Simulation summary

Q: What does r2SCAN + T-matrix give for a manganese-on-silicon substitution (Mn_Si) in zinc-blende Ge0.5Si0.5 (F-43m) (ordered structure, neutral charge state, 3 unpaired electrons) (remark: not checked against measurements; leaves out scattering by the defect's spin or reorientation; rough, as its electronic state depends on the k-points; the real, disordered material conducts heat much less well; sensitive to a small gap between the defect's levels)?
A: The resonance frequency for phonon scattering is 1.8 THz.

Task: estimate the r2SCAN ΔSCF on r2SCAN+rVV10 geometries result for a Si atom (bonded to 2 H, and to O of the surface) of intact adsorbed SiH2 on (101) face of alpha-cristobalite SiO2 carrying 4.9 hydroxyls per square nanometre as single silanols (adsorption density 0.61 nm⁻²) (remark: not checked against measurements; at best metastable, as a reacted form is lower).
Answer: Si 2p3/2 chemical shift referenced to the silicon atom bonded to 2 H in the free SiH2 molecule -2.24 eV, initial-state Si 2p3/2 chemical shift referenced to Si bonded to 2 H atoms in the free SiH2 molecule -0.64 eV and screening contribution to the Si 2p3/2 binding energy shift with respect to Si bound to 2 H atoms in gaseous SiH2 -1.60 eV